Calculated properties

At the r²SCAN+rVV10 level, oxygen-deficient, lanthanum-doped HfO₂ in the tetragonal P42/nmc structure (compensating vacancies on 1.56% of O sites, dopants on 6.25% of cation sites and filling one by one the adjacent cation layers stacked along b of the polar cell) (σ = 0, Hf₃₀La₂O₆₃ supercell) (remark: the tetragonal cell is distorted, and is tetragonal only on average) shows an effective coordination number of La of 7.3, an average bond distance of La to its bonded neighbors of 2.427 angstrom, an effective coordination number of Hf of 6.6, an average bond distance of Hf to its bonded neighbors of 2.134 angstrom, an effective coordination number of O of 3.3 and an average bond distance of O to its bonded neighbors of 2.142 angstrom. According to r²SCAN+rVV10, antipolar orthorhombic (Pbca) HfO2 with La on 6.25% of the cation sites and Ta on 6.25% of the cation sites (clamped to the polar phase's (001) plane at 0% biaxial strain, in its own lowest orientation, one quasi-random Hf28La2Ta2O64 cell) has an effective coordination number of La of 6.9, an average bond distance of La to its bonded neighbors of 2.369 angstrom, an effective coordination number of Hf of 6.8, an average bond distance of Hf to its bonded neighbors of 2.136 angstrom, an effective coordination number of Ta of 6.8 and an average bond distance of Ta to its bonded neighbors of 2.053 angstrom. According to r²SCAN+rVV10, non-polar orthorhombic (Pbcn) HfO2 with La on 3.12% of the cation sites and P on 3.12% of the cation sites (stress-free, one quasi-random Hf30LaPO64 cell) has an effective coordination number of La of 6.5, an average bond distance of La to its bonded neighbors of 2.391 angstrom, an effective coordination number of Hf of 5.6, an average bond distance of Hf to its bonded neighbors of 2.076 angstrom, an effective coordination number of P of 3.9 and an average bond distance of P to its bonded neighbors of 1.552 angstrom.